compound	space group	theory	remark	energy of mixing from GdAg and LiAg in the Pm-3m structure [meV/atom]
LiGdAg₂	P4/mmm	PET-OMat-S (machine-learned potential)	doubtful: the cell and its end members may not have kept one structure	97.49